Formula	Space group	Case	Theory	Remark	Result
intermetallic Mo3Al	Pm-3n	H bound to the Mo vacancy, H next to 3 Mo and 1 Al	RPBE on rescaled r2SCAN geometries	not checked against measurements	interstitial H–vacancy binding energy without zero-point correction (positive = attractive) 0.81 eV; E_b(H–vacancy) for interstitial H (positive = bound, incl. r²SCAN ZPE) 0.84 eV
vanadium disilicide (VSi2)	P6_222	H bound to the Si vacancy, H next to 2 V and 1 Si	r2SCAN+rVV10 on rescaled r2SCAN geometries	not checked against measurements	interstitial H–vacancy binding energy without zero-point correction (positive = attractive) 1.03 eV; E_b(H–vacancy) for interstitial H (positive = bound, incl. r²SCAN ZPE) 1.09 eV
trinickel aluminide (Ni3Al)	Pm-3m	H bound to the Ni vacancy, H next to 5 Ni	r2SCAN	not checked against measurements; run without spin, though r2SCAN would give the crystal moments	interstitial H–vacancy binding energy without zero-point correction (positive = attractive) 0.28 eV; binding energy E_b between the vacancy and the H interstitial (zero-point vibrations included, positive if binding is favourable) 0.28 eV
WN	Pm-3m	H trapped at a vacancy of N, H next to 4 W	r2SCAN	not checked against measurements	interstitial H–vacancy binding energy without zero-point correction (positive = attractive) 1.14 eV; binding energy E_b between the vacancy and the H interstitial (zero-point vibrations included, positive if binding is favourable) 1.12 eV